Calculated properties

Crystal; Case; Method; Remark; Average initial-state Ga 1s binding energy shift of the 9 atoms coordinated by 4 O, relative to the average over all Ga atoms [eV]; Average initial-state Ga 1s binding energy shift of the 3 atoms coordinated by 5 O, relative to the average over all Ga atoms [eV]
amorphous In-Ga-Zn-O (In:Ga:Zn = 2:1:3); 12 Ga atoms, pristine structure from quench run 5; DFT-r2SCAN; "not checked against measurements; a learned potential made the glass"; -0.01; 0.03